Calculations on erbium on the indium site in cubic indium monoarsenide (space group F$\bar{4}$3m, No. 216) (electrically neutral) with HSE06 yield a distance from Er to As (the 4 nearest As) of 2.74 Å and a stretching force constant between Er and As (the 4 nearest As) of 6.1 eV/Å².